Calculated properties

the cleavage of the Si-O bond in the hydrogen silsesquioxane model cluster SiH₃-OSiH₃ by aqueous H₃PO₄ (1 M etchant, +3 explicit H2O, direct reaction, no adduct formed) was studied in ωB97M-V/C-PCM//B3LYP-D4 (remark: this method missed its lab check; a lower path may exist), where its activation free energy at 25 °C (largest rise from the reactants or any earlier minimum) equals 68.7 kJ mol⁻¹ and its common logarithm of the transition-state theory (TST) rate per bond per second in 1 molar etchant at 25 °C equals 0.8.

Within ωB97M-V/C-PCM//B3LYP-D4, In–N bond cleavage in InCl₂(H₂O)-NH₂ (a cluster model of InN) by HCl in aqueous solution (extra explicit H2O: 3, etchant: 1 mol/L, preassociated, pathway: metal binds incoming ligand first) (remark: this method missed its lab check; the metal has fewer neighbors than in many solids, so may react far more easily than its film; the metal may hold too few waters; ωB97M-V's barriers on metals are below measured ones) is found to have an activation free energy at 25 °C (largest rise from the reactants or any earlier minimum) of 52.0 kJ mol⁻¹ and a log10 of the per-bond transition state theory rate in s⁻¹ at 25 °C with 1 M preformed etchant complex of 3.7.

Within r²SCAN-D4/SMD//B3LYP-D4, the aqueous cleavage of the Zr-N bond of ZrF3-NHZr(OH)3 (a cluster model of the oxidised surface of a nitride of Zr) by H2O2 (keeping its O-O bond) (3 further explicit waters, etchant at 1 mol/L, a path on which the metal first binds the new group) (remark: this method missed its lab check; the metal has fewer neighbors than in many solids, so may react far more easily than its film; the metal may hold too few waters; ωB97M-V's barriers on metals are below measured ones; forms with a further bridge, which can be much lower, were left out) is found to have an activation free energy at 25 °C (largest rise from the reactants or any earlier minimum) of 45.8 kJ mol⁻¹ and a common logarithm of the transition-state theory (TST) rate per bond per second in 1 molar etchant at 25 °C of 4.8.

Within DLPNO-CCSD(T)/CBS//B3LYP-D4 plus ωB97M-V/SMD solvation, the aqueous cleavage of the B-O bond of [B(OH)2(OOH)-OH]⁻ by H2O2 (keeping its O-O bond) (with 3 extra water molecules treated explicitly, 1 mol L⁻¹ etchant, via a dissociative pathway) (remark: this method missed its lab check) is found to have an activation free energy at 25 °C (largest rise from the reactants or any earlier minimum) of 70.7 kJ mol⁻¹ and a common logarithm of the transition-state theory (TST) rate per bond per second in 1 molar etchant at 25 °C of 0.4.

the aqueous SiF₃-OSi(OSiH₃)₃ + F⁻ reaction (Si–O cleavage, SiO₂ cluster model) (3 extra explicit H2O, [etchant] = 1 M, second alternative to the lowest path found, associative) was studied in ωB97M-V/SMD//B3LYP-D4 (remark: this method missed its lab check; rough, as a constrained structure stands in for a saddle), where its activation free energy at 25 °C (largest rise from the reactants or any earlier minimum) equals 43.3 kJ mol⁻¹.

Within LC-ωPBE-D3(BJ)/SMD//B3LYP-D4, the aqueous cleavage of the Si-O bond of SiF-O at a corner of the cage Si4O6, whose other corners bear H (a cluster model of SiO2) by HF2⁻ (1 M etchant, 3 more waters treated explicitly, associative channel) (remark: this method missed its lab check) is found to have an activation free energy at 25 °C (largest rise from the reactants or any earlier minimum) of 39.0 kJ mol⁻¹ and a common logarithm of the transition-state theory (TST) rate per bond per second in 1 molar etchant at 25 °C of 6.0.

the aqueous-phase oxidation of GeH₂(OH)-SiH₃ (a model cluster for SiGe) with H₂O₂ at the Ge-Si bond (explicit solvation by 3 extra waters, 1 molar etchant, oxidation in more than one elementary step) was studied in LC-ωPBE-D3(BJ)/SMD//B3LYP-D4 (remark: this method missed its lab check; ωB97M-V's barriers for Ge and SiGe are far above those from measured etch rates), where its activation free energy at 25 °C (largest rise from the reactants or any earlier minimum) equals 125.0 kJ mol⁻¹ and its common logarithm of the transition-state theory (TST) rate per bond per second in 1 molar etchant at 25 °C equals -9.1.

Si-H cleavage by HF₂⁻(aq) in Si(SiH₃)₃-H (cluster model for Si) (1 M etchant, 3 more waters treated explicitly, associative channel) was studied in PBE0-D3(BJ)/SMD//B3LYP-D4 (remark: this method missed its lab check), where its activation free energy at 25 °C (largest rise from the reactants or any earlier minimum) equals 85.9 kJ mol⁻¹ and its common logarithm of the transition-state theory (TST) rate per bond per second in 1 molar etchant at 25 °C equals -2.3.

Within ωB97M-V/C-PCM//B3LYP-D4, hydrolysis of the Si–N bond in the silicon nitride cluster model Si(OH)₃-N(SiH₃)₂ by water in aqueous solution (in pure water, 3 extra waters treated explicitly, direct reaction without adduct formation, not the most favorable pathway found) (remark: this method missed its lab check; ωB97M-V's Si-N barriers are far below those from measured etch rates) is found to have an activation free energy at 25 °C (largest rise from the reactants or any earlier minimum) of 115.7 kJ mol⁻¹.

Within DLPNO-CCSD(T)/CBS//B3LYP-D4 plus ωB97M-V/SMD solvation, Si–Si bond oxidation in Si(SiH₃)F₂-SiH₃ (Si cluster model) by aqueous ClO⁻ (explicit solvation by 3 extra H2O, etchant conc. 1 M, nonconcerted oxidation, alternate mechanism to the lowest found) (remark: this method missed its lab check) is found to have an activation free energy at 25 °C (largest rise from the reactants or any earlier minimum) of 52.9 kJ mol⁻¹.

Within ωB97M-V/SMD//B3LYP-D4, the wet chemical oxidation of the Ge-Si bond in SiGe (cluster model Ge(SiH₃)₃-SiH₃) by HO₂⁻ in water (explicit solvation by 3 extra waters, 1 molar etchant, oxidation in more than one elementary step) (remark: this method missed its lab check; the vibrations don't confirm a saddle; a lower path may exist; ωB97M-V's barriers for Ge and SiGe are far above those from measured etch rates) is found to have an activation free energy at 25 °C (largest rise from the reactants or any earlier minimum) of 33.8 kJ mol⁻¹, a common logarithm of the transition-state theory (TST) rate per bond per second in 1 molar etchant at 25 °C of 6.9 and a log_10 of the per-bond second-order Eyring rate constant (M⁻¹ s⁻¹) at 25 °C in the dilute limit of 6.9.

the aqueous cleavage of the Si-Si bond of SiH(OH)-SiH2 in the ring SiH(OH)(SiH2)3 (a cluster model of amorphous silicon) by HF (1 M etchant, 3 more waters treated explicitly, associative channel) was studied in ωB97M-V/C-PCM//B3LYP-D4 (remark: this method missed its lab check), where its activation free energy at 25 °C (largest rise from the reactants or any earlier minimum) equals 61.0 kJ mol⁻¹ and its common logarithm of the transition-state theory (TST) rate per bond per second in 1 molar etchant at 25 °C equals 2.1.

Within r²SCAN-D4/SMD//B3LYP-D4, the aqueous cleavage of the Si-O bond of Si(CH2NH2)(OH)2-OSiH3 (a cluster model of a low-k film or a silane's monolayer) by OH⁻ (3 further explicit waters, etchant at 1 mol/L, an alternative to the lowest path found, associative path) (remark: this method missed its lab check) is found to have an activation free energy at 25 °C (largest rise from the reactants or any earlier minimum) of 66.5 kJ mol⁻¹.

Within LC-ωPBE-D3(BJ)/SMD//B3LYP-D4, the aqueous oxidation of the Si-H bond of Si(OSiH3)3-H (a cluster model of silicon's native oxide) by peracetic acid (explicit solvation by 3 extra waters, 1 molar etchant, oxidation in more than one elementary step) (remark: this method missed its lab check) is found to have an activation free energy at 25 °C (largest rise from the reactants or any earlier minimum) of 126.7 kJ mol⁻¹ and a common logarithm of the transition-state theory (TST) rate per bond per second in 1 molar etchant at 25 °C of -9.4.

hydrolysis of the Si–N bond in the silicon nitride cluster model Si(NH₂)₃-N(SiH₃)₂ by water in aqueous solution (associative mechanism, in pure water, 3 extra water molecules treated explicitly) was studied in r²SCAN-D4/SMD//B3LYP-D4 (remark: this method missed its lab check; probably overstates the barrier, as another protonated group would leave first; ωB97M-V's Si-N barriers are far below those from measured etch rates), where its ΔG‡(25 °C, largest rise from reactants or any earlier minimum, incl. off-path) equals 86.3 kJ mol⁻¹ and its base-10 logarithm of the per-bond Eyring rate (s⁻¹) in neat water at 25 °C equals -2.3.

aqueous Ge-H hydrolysis of the SiGe model cluster Ge(SiH₃)₃-H by H2O (direct mechanism in pure water, no adduct, 3 extra explicit H2O) was studied in r²SCAN-D4/SMD//B3LYP-D4 (remark: this method missed its lab check; ωB97M-V's barriers for Ge and SiGe are far above those from measured etch rates), where its activation free energy at 25 °C (largest rise from the reactants or any earlier minimum) equals 181.5 kJ mol⁻¹ and its base-10 logarithm of the per-bond Eyring rate (s⁻¹) in neat water at 25 °C equals -19.0.

Within PBE0-D3(BJ)/SMD//B3LYP-D4, the aqueous reaction Si(OH)₃-N(SiH₃)₂ + F⁻ (Si–N cleavage, SiN_x cluster model) (1 M etchant, 3 more waters treated explicitly, associative channel) (remark: this method missed its lab check; ωB97M-V's Si-N barriers are far below those from measured etch rates) is found to have an activation free energy at 25 °C (largest rise from the reactants or any earlier minimum) of 80.5 kJ mol⁻¹ and a common logarithm of the transition-state theory (TST) rate per bond per second in 1 molar etchant at 25 °C of -1.3.

the aqueous cleavage of the Ge-Si bond of GeH2(SiH3)-SiH3 (a cluster model of SiGe) by HO2⁻ (keeping its O-O bond) (3 further explicit waters, etchant at 1 mol/L, direct path with no adduct) was studied in PBE0-D3(BJ)/SMD//B3LYP-D4 (remark: this method missed its lab check; rough, as its top isn't a saddle; ωB97M-V's barriers for Ge and SiGe are far above those from measured etch rates), where its activation free energy at 25 °C (largest rise from the reactants or any earlier minimum) equals 125.4 kJ mol⁻¹ and its common logarithm of the transition-state theory (TST) rate per bond per second in 1 molar etchant at 25 °C equals -9.2.

Within DLPNO-CCSD(T)/CBS//B3LYP-D4 plus ωB97M-V/SMD solvation, the aqueous cleavage of the Si-B bond of SiH2(OH)-BH3⁻ (a cluster model of boron-doped silicon) by F⁻ (1 M etchant, +3 explicit H2O, direct reaction, no adduct formed) (remark: this method missed its lab check; continuum solvation is poor at so high a charge) is found to have an activation free energy at 25 °C (largest rise from the reactants or any earlier minimum) of 161.7 kJ mol⁻¹ and a common logarithm of the transition-state theory (TST) rate per bond per second in 1 molar etchant at 25 °C of -15.5.

Within ωB97M-V/C-PCM//B3LYP-D4, Si–O bond cleavage in Si(OH)₂F-OSi(OH)₃ (a cluster model of SiO₂) by HCl in aqueous solution (3 extra explicit H2O, [preassociated etchant] = 1 M, associative mechanism) (remark: this method missed its lab check) is found to have an activation free energy at 25 °C (largest rise from the reactants or any earlier minimum) of 78.4 kJ mol⁻¹ and a log10 of the per-bond transition state theory rate in s⁻¹ at 25 °C with 1 M preformed etchant complex of -0.9.

aqueous-phase rupture of the Ge–O linkage in GeF₃-OSiH₃, a cluster mimicking the oxide on SiGe, by the HF₂⁻ anion (1 M etchant, 3 more waters treated explicitly, associative channel) was studied in PBE0-D3(BJ)/SMD//B3LYP-D4 (remark: this method missed its lab check), where its activation free energy at 25 °C (largest rise from the reactants or any earlier minimum) equals 43.4 kJ mol⁻¹ and its common logarithm of the transition-state theory (TST) rate per bond per second in 1 molar etchant at 25 °C equals 5.2.

Within DLPNO-CCSD(T)/CBS//B3LYP-D4 plus ωB97M-V/SMD solvation, the aqueous-phase reaction of HF with Si(SiH₃)₂(OH)-SiH₃ (Si cluster model) that breaks the Si-Si bond (no further explicit waters, etchant at 1 mol/L, direct path with no adduct) (remark: this method missed its lab check) is found to have an activation free energy at 25 °C (largest rise from the reactants or any earlier minimum) of 177.0 kJ mol⁻¹ and a common logarithm of the transition-state theory (TST) rate per bond per second in 1 molar etchant at 25 °C of -18.2.

the cleavage of the Zr–O bond of the zirconium silicate cluster model Zr(OH)₃-OSi(OH)₃ by OH⁻ in water (with 3 extra water molecules treated explicitly, 1 mol L⁻¹ etchant, via hydrolysis) was studied in r²SCAN-D4/SMD//B3LYP-D4 (remark: this method missed its lab check; the metal has fewer neighbors than in many solids, so may react far more easily than its film; the metal may hold too few waters; ωB97M-V's barriers on metals are below measured ones; forms with a further bridge, which can be much lower, were left out), where its activation free energy at 25 °C (largest rise from the reactants or any earlier minimum) equals 39.2 kJ mol⁻¹ and its common logarithm of the transition-state theory (TST) rate per bond per second in 1 molar etchant at 25 °C equals 5.9.

SiHF₂-H oxidation at the Si-H bond (oxidant: AcOOH, solvent: water) (explicit solvation by 3 extra waters, 1 molar etchant, oxidation in more than one elementary step) was studied in r²SCAN-D4/SMD//B3LYP-D4 (remark: this method missed its lab check), where its activation free energy at 25 °C (largest rise from the reactants or any earlier minimum) equals 25.1 kJ mol⁻¹ and its common logarithm of the transition-state theory (TST) rate per bond per second in 1 molar etchant at 25 °C equals 8.4.